First-principles data

1. amorphous HfO2 on amorphous SiO2, Hf atom (bonded to 8 O at 2.04 to 2.34 Å; 3.2 Å from the defect's centre; 2.0 Å into the amorphous HfO2 from the interface) at interstitial O (charge 0; 3.4 Å into the amorphous HfO2 from the interface) in a stack: hybrid DFT (HSE06) (remark: one small model of the interface) intrinsic-atomic-orbital (IAO) charge of Hf (ground state) 1.57 e
2. product complex of the gas-phase ligand exchange MoOCl3 + Al(N(CH3)2)3 → MoO(N(CH3)2)Cl2 + Al(N(CH3)2)2Cl, in the doublet electronic state: PBE0-D3(BJ)//ωB97X-D3(BJ) (remark: not checked against measurements) enthalpy at 298 K relative to the separated reactants -280.1 kJ/mol
3. a-In–Ga–Zn–O with cation ratio In:Ga:Zn = 10:1:1, In atom (neighbours O at 2.06, 2.08, 2.12, 2.15 and 2.49 Å; nearest metal In at 3.17 Å; 3.2 Å from the defect) at interstitial H (charge +1; as a hydroxyl; nearest metals In at 2.5 Å, In at 2.6 Å, In at 2.6 Å, In at 2.7 Å and In at 3.2 Å): LAK on r2SCAN geometries (remark: such values missed their lab check, which had only other elements; a learned potential made the glass) quadrupole coupling C_Q of ¹¹⁵In -238 MHz, field-gradient asymmetry η 0.84
4. a-InGaZnO₄ (6.9 OH/nm²), band of the Zn-O stretch of O bonded to two Ga and two Zn (mixed with the Zn-C stretch of CH2 bonded to C and Zn; one mode per cell) at the reacting site before the step O-H* + O-ZnEt* → (O)2Zn* + C2H6 (earlier: ZnEt2 binds at O-H and loses Et as C2H6), cell area 1.2 nm²: DFT-PBEsol (remark: not checked against measurements; one small patch, and a learned potential made the glass; rough, from few k-points) infrared intensity (per cell, summed over both in-plane directions) 89 km/mol
5. gaseous SnMe3(NC4H8), name: trimethyl(pyrrolidino)tin: binary-encounter-Bethe (BEB) theory on G0W0 levels//ωB97X-D3(BJ) (remark: not checked against measurements) electron-impact ionization rate coefficient (Maxwellian electrons, kT = 2 eV) 9e-16 m³/s, electron-impact ionization rate coefficient (Maxwellian electrons, kT = 3 eV) 6.5e-15 m³/s, electron-impact ionization rate coefficient (Maxwellian electrons, kT = 5 eV) 4e-14 m³/s, electron-impact ionization rate coefficient (Maxwellian electrons, kT = 10 eV) 2e-13 m³/s
6. third transition state in the aqueous cleavage of the Si-Si bond of SiF3-SiF3 (a cluster model of silicon) by OH⁻, 3 further explicit waters, etchant at 1 mol/L, associative path; at this point: Si-O forms: ωB97M-V/SMD//B3LYP-D4 (remark: the vibrations don't confirm a saddle) intrinsic atomic orbital charge on the central Si 2.10 e, intrinsic atomic orbital charge on the leaving Si 0.96 e, Si-O Wiberg bond order (forming bond) 0.08
7. gaseous BMe2(NC4H8), name: dimethyl(pyrrolidino)borane: CCSD(T)//ωB97X-D3(BJ) (remark: not checked against measurements) adiabatic ionization energy 8.30 eV
8. a-In–Ga–Zn–O with cation ratio In:Ga:Zn = 3:1:1, O atom (bonded to 2 Ga and 1 Zn; 3.56 Å from the defect) at interstitial H (charge -1; as H on metal; nearest metals In at 1.8 Å, In at 1.9 Å, In at 3.1 Å, In at 3.3 Å and Ga at 3.4 Å): LAK on r2SCAN geometries (remark: such values missed their lab check; a learned potential made the glass; usually not the lowest form at this charge) quadrupole coupling C_Q of ¹⁷O 5.77 MHz
9. the reaction CH2CH* → CH2* + CH* on Si-terminated HfSi(210) (axes b < c < a): rev-vdW-DF2 (remark: this method missed its lab check) activation barrier from the adsorbed reactant 1.63 eV
10. α-cristobalite SiO₂(101) surface with 4.9 single silanol groups/nm², reaction In-O-H* + ZnEt2 → In-O-ZnEt* + C2H6 (next cycle's ligand exchange; following O-H* + InMe3 → O-InMe2* + CH4 and then O-InMe2* + H2O → O-InMe(OH)* + CH4 and then O-InMe(OH)* + H2O → O-In(OH)2* + CH4; the grafted In is bonded to one O and one OH of the surface), 1.63 nm² supercell: transition-state theory on rev-vdW-DF2//r2SCAN+rVV10 (remark: r2SCAN+rVV10 missed its lab check on barriers; the starting surface has a lower form) log10 of the rate of crossing the barrier in s⁻¹ (from the gas at 1 Torr, per free site, 100 °C) -1.7, log10 of the rate of crossing the barrier in s⁻¹ (from the gas at 1 Torr, per free site, 200 °C) -1.4, log10 of the rate of crossing the barrier in s⁻¹ (from the gas at 1 Torr, per free site, 300 °C) -1.2, log10 of the rate of crossing the barrier in s⁻¹ (from the gas at 1 Torr, per free site, 400 °C) -1.0, log10 of the rate constant of crossing the barrier in s⁻¹ (from the adsorbed state, 100 °C) 3.9, log10 of the rate constant of crossing the barrier in s⁻¹ (from the adsorbed state, 200 °C) 5.6
11. (-111) surface of monoclinic HfO₂, originally clean, then F-substituted (O replaced by 2 F, 1.5 per nm²), recoil ejection of HfF from the surface, whole HfF group kicked away from the surface along its normal, ligands shared with neighbours included, 6 Hf-O and 1 F-Hf surface bonds, Hf 1.93 Å below the topmost atom, 1.31 nm² slab cell at 0 K: DFT (r2SCAN) mean length of its Hf-O bonds to the surface (before the kick) 2.15 Å, length of its F-Hf bond to the surface (before the kick) 2.15 Å, Hf-F bond length within the group (before the kick) 2.10 Å, total Bader charge of the group (before the kick) 1.91 e, Bader charge of the kicked Hf (before the kick) 2.66 e, mean Bader charge of the Hf bonded to it (before the kick) 2.67 e
12. Rh interstitial in a-ZrSiO₄, in charge state 0, mean value across supercells: DD-PBE0 on r2SCAN geometries (remark: not checked against measurements; a learned potential made the glass) barrier to migrate 10 Å from its lowest site 1.40 eV
13. gaseous MoF5(NHtBu), name: (tert-butylamido)pentafluoromolybdenum: G0W0@ωB97X-D3(BJ)//ωB97X-D3(BJ) (remark: not checked against measurements) binding energy of occupied level 1 (counted from the highest, with levels of like energy grouped) 10.9 eV, binding energy of occupied level 2 (counted from the highest, with levels of like energy grouped) 12.4 eV, binding energy of occupied level 3 (counted from the highest, with levels of like energy grouped) 13.2 eV, binding energy of occupied level 4 (counted from the highest, with levels of like energy grouped) 13.3 eV, binding energy of occupied level 5 (counted from the highest, with levels of like energy grouped) 13.8 eV, binding energy of occupied level 6 (counted from the highest, with levels of like energy grouped) 13.9 eV
14. orthorhombic CaNiIn₄ (#63), (110) single crystal, in-plane transport perpendicular to [001], fully diffuse surface scattering (p = 0): r2SCAN + a Boltzmann size-effect model (remark: not checked against measurements; its bulk resistivity comes from a calculation that missed its lab check) square-wire resistivity at 295 K (5 nm wide) 57.5 μΩ cm, square-wire resistivity at 295 K (10 nm wide) 39.4 μΩ cm, square-wire resistivity at 295 K (20 nm wide) 29.9 μΩ cm
15. one He atom on free-standing monolayer 1H-MoS₂ with O in place of one S of the upper face, at the penetration transition state: r2SCAN+rVV10 deformation energy of the sheet 1.23 eV, net spin moment 0.00 μB, size of the largest atomic moment that opposes the main one (in its PAW sphere) 0.64 μB, size of the largest atomic moment (in its PAW sphere) 0.67 μB
16. missing Al atom near the interface of an Al₂O₃ film on Al₀.₂₅Ga₀.₇₅N(0001), depth 4.1 Å in Al₀.₂₅Ga₀.₇₅N, interface 2 = N-polar (000-1) Al₀.₂₅Ga₀.₇₅N meeting Al₂O₃, 4 N nearest neighbours: hybrid DFT (HSE06) (remark: one site in one model; this method missed its lab check) vertical level above valence band of Al0.25Ga0.75N (charge -2 to -3) 3.18 eV, relaxation energy after the vertical transition (charge -2 to -3) 0.76 eV, vertical level above valence band of Al0.25Ga0.75N (charge -3 to -2) 1.80 eV, relaxation energy after the vertical transition (charge -3 to -2) 0.61 eV, mass-weighted displacement ΔQ between the charge states (-2/-3) 1.8 amu^½ Å
17. α-molybdenum monoboride, single-crystalline, specularity parameter p = 0, average over crystal orientations: r2SCAN+SOC + a Boltzmann size-effect model (remark: not checked against measurements; its bulk resistivity comes from a calculation that missed its lab check) thin-film resistivity at 295 K (5 nm thick) 24.4 μΩ cm, thin-film resistivity at 295 K (10 nm thick) 19.1 μΩ cm, thin-film resistivity at 295 K (20 nm thick) 16.4 μΩ cm, thin-film resistivity at 295 K (50 nm thick) 14.8 μΩ cm
18. TaSi2 (P6222), C40 structure, in shear on (0001) along [-12-10], other stresses relaxed: DFT (r2SCAN) distance between the Si-Si neighbours that the load stretches most (at 17.5% shear strain) 2.748 Å, distance between the Si-Si neighbours that the load stretches most (at 20% shear strain) 2.785 Å, distance between the Si-Si neighbours that the load stretches most (at 20.5% shear strain) 2.790 Å, distance between the Si-Si neighbours that the load stretches most (at 21% shear strain) 2.792 Å, distance between the Si-Si neighbours that the load stretches most (at 21.4% shear strain) 2.798 Å, distance between the Si-Si neighbours that the load stretches most (at 21.9% shear strain) 2.787 Å
19. a-In-W-Zn-O (In:W:Zn = 3:1:2) containing an H_i defect, realization no. 4 of the 155-atom cell, electron chemical potential at the CBM, atomic reference ½H₂: DD-PBE0 (remark: a learned potential made the glass; the activation energy is too high, to judge by measurements on In-Ga-Zn oxides) lowest formation energy plus long-range migration barrier (charge +1) 0.93 eV
20. Ge(111) with a full top-site Cl termination (one Cl per top Ge atom) after adsorbing 6.4 Cl per nm², removal of one surface atom as GeCl3(g), 1.25 nm² surface cell: RPBE//r2SCAN+rVV10 (remark: not checked against measurements; a rebuilt layer, which a real surface needn't reach; an upper bound) removal energy (at the easiest site found, with any ligands taken from the surface) 1.23 eV
21. NbN (P-6m2), Ir migration by the vacancy mechanism, on Nb's site, paired with a vacancy of Nb: optB86b-vdW on r2SCAN geometries (remark: the same calculation in r2SCAN missed its lab check) activation energy of diffusion at a fixed vacancy concentration 2.02 eV
22. TiSi2 (Cmcm), interstitial Rh: RPBE on r2SCAN geometries (remark: not checked against measurements) solution energy (against bulk Rh) 0.30 eV
23. zinc-blende gallium arsenide (#216), zinc–nitrogen defect pair (Zn_Ga–N_As), charge -1, C3v symmetry, local vibrational mode: the highest of 2, 2-fold degenerate: DFT (r2SCAN) harmonic wavenumber 492 cm-1, harmonic wavenumber (64-site cell, one k-point) 498 cm-1, harmonic wavenumber (¹⁵N in place of ¹⁴N at the defect's N) 477 cm-1
24. bare anatase-phase TiO₂ (101) substrate, C atom (in CH3Al; bonded to 3 H and Al) of the adsorbed product of the step AlMe2* → AlMe* + Me* (earlier: AlMe3 monomer dissociates at its bond to Me), adsorbed at an areal density of 0.86/nm²: PBEsol ΔSCF on r2SCAN+rVV10 geometries (remark: its lab check passed, but had no case like this; the product may have lower forms) core-level C 1s binding energy (from the vacuum level of the adsorbate-free surface, calibrated to one measured line) 288.99 eV
25. cubic copper (#225), foreign Au atom on the (100) crystal face, unreconstructed vicinal (9 -1 1) surface, steps along [011], terrace width 11.4 Å, one Au atom per 7.6 Å of step length: RPBE on rescaled PBEsol geometries (remark: the same calculation in r2SCAN+rVV10 missed its lab check) binding energy to the step (from its best terrace site to its best step site, positive if it gathers at steps) 0.07 eV, change in the step energy per length (on moving the Au from the terrace to the step) -9 meV/Å, log10 of the ratio of its best step site's occupancy to its best terrace site's (dilute Boltzmann estimate at 25 °C) 1.1, log10 of the ratio of its best step site's occupancy to its best terrace site's (dilute Boltzmann estimate at 200 °C) 0.7, log10 of the ratio of its best step site's occupancy to its best terrace site's (dilute Boltzmann estimate at 400 °C) 0.5
26. intermediate formed when NiCl₂ undergoes gas-phase ligand exchange with Al(C₂H₅)₃ to yield Ni(C₂H₅)Cl and Al(C₂H₅)₂Cl, spin triplet, original bonds retained alongside the new ones: ωB97X-D3(BJ) Ni-Cl distance (bond that the reaction breaks) 2.42 Å, Ni-Cl Mayer bond order (bond that the reaction breaks) 0.43, Al-C distance (bond that the reaction breaks) 2.07 Å, Al-C Mayer bond order (bond that the reaction breaks) 0.65, Ni-C distance (bond that the reaction forms) 2.19 Å, Ni-C Mayer bond order (bond that the reaction forms) 0.47
27. W on Ga's site with added F near the interface of amorphous HfO2 on amorphous InGaZnO4, 6.1 Å into the amorphous InGaZnO4 from interface 1: HISS (remark: one site in one model; includes a wider rearrangement of the stack; an unsure charge correction; not checked against measurements) binding energy (positive if bound) relative to a free F atom (Fermi level at the VBM of amorphous InGaZnO4) 0.32 eV, binding energy (positive if bound) relative to a free F atom (Fermi level at mid-gap of amorphous InGaZnO4) 2.10 eV, binding energy (positive if bound) relative to a free F atom (Fermi level at the CBM of amorphous InGaZnO4) 3.87 eV
28. corundum (alumina), magnesium–magnesium defect pair (Mg_Al–Mg_Al), defect charge +1, electron spin 3/2, point symmetry ~C1: PBEsol on HSE06 geometries (remark: the ground state is unsure) net spin on all the Al atoms -0.01 electrons, net spin on all the Mg atoms 0.01 electrons, net spin on all the O atoms 3.00 electrons
29. bare tetragonal SrTiO3(001), SrO-ended, ordered monolayer of the alcohol C8H18O (R-OH → RO* + H*, R = octyl, H* on a surface anion): BEEF-vdW on rev-vdW-DF2 geometries (remark: this kind of calculation missed its lab check) packing density with the lowest energy per molecule (out of 3.3 and 4.95) 3.30 molecules/nm²
30. gaseous Sn(NH2)3, name: triamidotin: binary-encounter-Bethe (BEB) theory on G0W0 levels//ωB97X-D3(BJ) (remark: not checked against measurements) total electron-impact ionization cross section at 8 eV 0.0382 Å², total electron-impact ionization cross section at 10 eV 0.391 Å², total electron-impact ionization cross section at 12 eV 1.31 Å², total electron-impact ionization cross section at 15 eV 2.95 Å², total electron-impact ionization cross section at 20 eV 5.84 Å², total electron-impact ionization cross section at 30 eV 9.67 Å²
31. O diffusion along the Σ5 (001) twist grain boundary in bcc Mo: DFT-PBEsol (remark: the same calculation in r2SCAN missed its lab check) segregation energy from its most stable site in bulk Mo (negative if bound) -2.58 eV
32. TaN (P-6m2), Os migration by the vacancy mechanism, on N's site, paired with a vacancy of N: DFT (r2SCAN) (remark: this method missed its lab check; may not be converged with the cell's size) activation energy of diffusion at a fixed vacancy concentration 1.57 eV